Simulation summary

## Al2In2Sb3N [Cmm2]
PBEsol results
remark: doubtful: the cell and its end members may not have kept one structure
mixing energy relative to In4Sb3N and Al4Sb3N in the P-43m structure: -19.11 meV/atom